{"formula": "Ti(N(CH3)2) adsorbed on Si-terminated C49-TiSi2(021) (axes a < c < b)", "xc": "rev-vdW-DF2", "shortest Ti–Si bond length between adsorbate and surface [Å]": 2.54, "shortest bond from adsorbate Ti to surface Ti [Å]": 2.86, "d_Ti–N of the adsorbed species [Å]": 1.90, "d_C–N of the adsorbed species [Å]": 1.45}
{"formula": "Ti(CH2) adsorbed on Si-terminated TiSi(210) (axes b < c < a)", "xc": "rev-vdW-DF2", "shortest Ti–Si bond length between adsorbate and surface [Å]": 2.53, "shortest bond from adsorbate Ti to surface Ti [Å]": 2.58, "shortest C–Si bond length between adsorbate and surface [Å]": 2.03, "shortest C–Ti bond length between adsorbate and surface [Å]": 2.34, "shortest H–Ti bond length between adsorbate and surface [Å]": 2.13, "d_Ti–C of the adsorbed species [Å]": 2.21}